Simulation summary

Calculations on the HfSi/GaP(110) metal-semiconductor junction with r2SCAN with HSE06 band edges (remark: this method failed a lab check: a barrier's change between two contacts on one III–V crystal; this method failed a lab check: a barrier's change between two nitrides or other such compounds on Si or Ge) yield an electron barrier of 0.878 eV and a hole barrier of 1.36 eV.